Calculated properties

We ran GGA-PBEsol on ZrO$_{2}$ (polar orthorhombic Pca2₁) doped with Gd on 6.25% of the cation sublattice and charge-balanced by vacancies on 1.56% of O sites ((001) layer strained biaxially by -2%, random alloy modelled by a single Zr$_{30}$Gd$_{2}$O$_{63}$ SQS, no domain walls, long axis as 1 and polarization direction as 3, fluorite taken as the nonpolar reference) (remark: not checked against measurements) and found that its piezoelectric coefficient e$_{31}$ is 2.51 C/m2, its piezoelectric coefficient e$_{32}$ is -1.94 C/m2, its piezoelectric coefficient e$_{15}$ is 0.25 C/m2 and its piezoelectric coefficient e$_{24}$ is 1.39 C/m2.
When polar orthorhombic (Pca21) Hf0.5Zr0.5O2 with Y on 6.25% of the cation sites, Sc on 6.25% of the cation sites and compensating vacancies on 3.12% of the O sites (stress-free, one quasi-random Hf14Zr14Y2Sc2O62 cell, single domain, axis 1 the long one and 3 along the polarization as counted from fluorite) is calculated with r2SCAN+rVV10 (remark: not checked against measurements; the polar phase is strongly distorted), the piezoelectric coefficient e$_{31}$ is 3.48 C/m2, the piezoelectric coefficient e$_{32}$ is -0.62 C/m2, the piezoelectric coefficient e$_{15}$ is 0.29 C/m2 and the piezoelectric coefficient e$_{24}$ is 1.34 C/m2.